[r2SCAN meta-GGA] intermetallic Ti3Ni3Pt2 in Pmmm: shear modulus = 83.7 GPa, Young's modulus = 221 GPa, Poisson ratio = 0.32, density = 10.9 g/cm³, hydrostatic bulk modulus = 202 GPa, universal anisotropy index = 0.39
[r²SCAN+rVV10] F10 Nb1 P1 in P-1: shear modulus = 6.8 GPa, Young's modulus = 17.8 GPa, Poisson ratio = 0.30, density = 3.31 g/cm³, hydrostatic bulk modulus = 14.1 GPa, universal anisotropy index = 1.4
[r²SCAN+rVV10] SrAu2Se2 in I41/amd: shear modulus = 9.5 GPa, Young's modulus = 26.3 GPa, Poisson ratio = 0.39, density = 8.13 g/cm³, hydrostatic bulk modulus = 37.6 GPa, universal anisotropy index = 7.9
[r²SCAN+rVV10] magnesium cadmium selenide MgCd2Se3 in Imm2: shear modulus = 15.3 GPa, Young's modulus = 41.8 GPa, Poisson ratio = 0.37, density = 4.88 g/cm³, hydrostatic bulk modulus = 52.7 GPa, universal anisotropy index = 1.3
[r2SCAN meta-GGA] lanthanum palladium gold germanide LaPdAuGe2 in I-4m2: shear modulus = 42.7 GPa, Young's modulus = 113 GPa, Poisson ratio = 0.33, density = 9.69 g/cm³, hydrostatic bulk modulus = 107 GPa, universal anisotropy index = 0.36
[r2SCAN meta-GGA] lanthanum copper oxide La2Cu2O5 in P42/m: shear modulus = 53.3 GPa, Young's modulus = 142 GPa, Poisson ratio = 0.33, density = 6.59 g/cm³, hydrostatic bulk modulus = 139 GPa, universal anisotropy index = 1.4
[r²SCAN+rVV10] As1 La3 O1 P1 in P21/m: shear modulus = 36.9 GPa, Young's modulus = 92.3 GPa, Poisson ratio = 0.25, density = 5.49 g/cm³, hydrostatic bulk modulus = 61.1 GPa, universal anisotropy index = 0.63
[r2SCAN meta-GGA] ZnP3 in Pmmn: shear modulus = 57.5 GPa, Young's modulus = 139 GPa, Poisson ratio = 0.21, density = 3.55 g/cm³, hydrostatic bulk modulus = 76.7 GPa, universal anisotropy index = 0.61